Computed values

orthorhombic BaHOI (Pnma), cesium incorporated on the barium sublattice, dopant: Cs, 12.5% by r2SCAN => lattice constant a 7.924 Å, lattice constant b 4.582 Å, lattice constant c 11.52 Å, mean distance from the doped site to its 3 nearest neighbours 3.007 Å, change in volume per atom 2.771 %
trigonal Sn2SiGeTe6 (P31m) by r2SCAN (remark: doubtful: it includes the strain energy of another functional's geometry) => energy of mixing from SnSiTe3 and SnGeTe3 in the P-31m structure 0.933 meV/atom
tetragonal Ru2CoAl3 (P4/nmm), neutral interstitial carbon atom, 24 atoms per supercell by r2SCAN => density of states within about 0.4 eV of the Fermi level 0.351 states/eV per atom
tetragonal Cs2TeCl4I2 (I4/m), neutral antisite chlorine on the iodine sublattice, relative to the pure elements, supercell of 36 atoms by PBEsol => formation energy -0.53 eV
orthorhombic CaScCuSe3 (Cmcm), lead incorporated on the copper sublattice, on 1 of 6 sublattice sites by HSE06 => calculated widest gap near the Fermi level 1.428 eV, calculated gap between filled and empty levels 0.000 eV
orthorhombic AgHgSI (010) (P2_12_12_1), thickness t = 11.3 Å by HSEsol => ionization potential 6.57 eV
cubic BaCa3Pd (Pm-3m), neutral calcium-site vacancy, 35 atoms per supercell by r2SCAN => mean outward shift of the defect site's first shell of neighbours -0.293 Å, largest shift of a host atom 1.756 Å
orthorhombic Ba2PtSi (010) (Amm2), thickness t = 5.0 Å by SG4 => work function 1.66 eV
Pb3CdS2Te2 (Pm), Ag substituting for Cd, 1 in 4 by r2SCAN => lattice constant a 7.505 Å, lattice constant b 4.334 Å, lattice constant c 7.501 Å, mean distance from the doped site to its 3 nearest neighbours 2.783 Å, change in volume per atom -1.401 %
monoclinic YSc3Al2N6 (Pm) by r2SCAN (remark: doubtful: it includes the strain energy of another functional's geometry) => formation energy -1.76 eV per atom
trigonal GaAlAs2 (11-20) (P-3m1), thickness t = 9.4 Å by HSE06 (remark: doubtful: it includes the strain energy of another functional's geometry) => surface energy 0.49 J/m²
monoclinic InAl4PAs4 (Cm) by HSE06 => calculated smallest direct gap 2.234 eV